At the r2SCAN+rVV10 level, a neutral La-on-Ca antisite (La_Ca) in Co4LaCa (F-43m) (24-atom cell) shows a DOS near EF (about ±0.4 eV) of 0.896 states/eV per atom, a spin polarization P close to the Fermi level of -60.99 %, a total spin moment per cell of 17.64 μ_B and a largest atomic spin magnetic moment of 1.590 μ_B.

At the DFT-r2SCAN level, the (11-20) face of SnAu2Sb (R-3m) (8.1 Å film) shows a work function of 4.59 eV.